First-principles data

crystal, symmetry, case, method, density of states within about 0.4 eV of the Fermi energy [states/eV per atom]
PtCaSi, #198, "Sn atom occupying a Si lattice site, substituted fraction x = 1/16", LDA, 0.321
Sr2AuZn4Sn3, P-4m2, "neutral Sn vacancy (4-fold site), 30-atom cell", PBEsol, 0.384
Bi2InCu2Se2O4, #139, "Sn atom occupying a Bi lattice site, substituted fraction x = 1/8", r2SCAN+rVV10, 0.237
NiAu7, Fm-3m, "In substituting for Au (next to 10 Au and 2 Ni), 1 in 28", r2SCAN+SOC, 0.416